First-principles data

Formula & System & Method & Remark & Ionization potential [eV] \\
\hline
CdSeMoO6 & sheet & revTPSS & - & 8.5 \\
Ge2Bi3SbTe8 & sheet, both in-plane lattice constants changed by +1.5% & HSE06@PBE & - & 5.3 \\
PtSe2 & sheet, uniaxial strain of -0.5% in the sheet plane, transverse to the shortest primitive vector & HSEsol & - & 6.2 \\
ScSbSe2Te & sheet & GGA-PBE & doubtful & 6.0 \\
Bi2S3 & sheet, -1% biaxial strain in its plane & HSE & - & 6.4 \\
Zn2NBr & sheet, in the Zn2NCl lattice & WC & doubtful & 4.2 \\
Sb4SeTe5 & sheet, both in-plane lattice constants changed by +1% & GGA-PBE & - & 5.0 \\
InSb3Se4Te2 & sheet & GGA-PBEsol & doubtful & 5.4 \\